Calculated properties

- amorphous phase of InGaZnO4 (3 K/ps quench), O atom (bonded to 3 In and 1 Zn; 3.32 Å from the defect) at an O vacancy (charge 0; the missing O was bonded to 2 In and 1 Zn; nearest metals In at 1.8 Å, In at 1.9 Å, Zn at 2.0 Å, Ga at 3.0 Å and Zn at 3.4 Å): LAK on r2SCAN geometries (remark: such values missed their lab check; a learned potential made the glass) NQCC C_Q for ¹⁷O -2.58 MHz